DFT results

| compound | space group | method | calculated energy gap [eV] |
|---|---|---|---|
| LaNiRuGe<sub>2</sub> | I-4m2 | HSE | 0.00 |